Computed values

With PBEsol, we obtain for PbSnSSe [R3m] (remark: without LO-TO splitting) a maximum zone-center phonon frequency (no LO-TO splitting) of 185 cm^-1.
Calculations on tetragonal Ru₂Rh intermetallic [#139] with PBEsol yield a ρ(300 K) of 7.8 μΩ cm.
Calculations on tetragonal CaAlYZn intermetallic [#99] with PBEsol yield a lowest zone-centre optic mode frequency (negative when imaginary) of 118.8 cm^-1.
Calculations on trigonal K₂GeSnBi₂ [#156] with PET-MAD-S 1.6 (machine-learned potential) yield a volume of 36.3 Å3/atom.
Calculations on orthorhombic BaSeCl [#71] with SevenNet-0 (machine-learned potential) (remark: doubtful: the cell is unstable against strain in DFT) yield a B0 of 25 GPa.
Calculations on Zr3BC3 [P4/mmm] with WC yield a volume of 12.2 Å3/atom.
Calculations on rhombohedral In₂Ga₂AsP₃ [#160] (pressure: 0.5 GPa) with PBEsol yield a lowest zone-centre optic mode frequency (negative when imaginary) of 39.87 cm^-1.
With PET-OMAD-S (machine-learned potential), we obtain for monoclinic NaTlSe₂S [#8] (remark: doubtful: it relaxed to a cell whose proportions differ from the given one's by over 8%) a B0 of 19 GPa.